Computed values

Compound  Space group  System  Functional  Remark  Result
MgCl₂  -  2D sheet  LDA  without LO-TO splitting  maximum zone-center phonon frequency (no LO-TO splitting) 407 1/cm
Li₁₂As₂BiP  #44  -  AK13  -  computed bandgap energy 1.6 eV
TiS  #187  -  PBEsol+DMFT  -  largest long-lived d-shell local moment in the paramagnetic state 0.041 Bohr magnetons; maximum equal-time d-shell moment 1.580 Bohr magnetons; quasiparticle mass renormalization 1.198
Pb7Si2C3  Cm  -  GGA-PBEsol  -  density of states N(E) averaged over approximately E_F ± 0.4 eV 0.325 states/eV per atom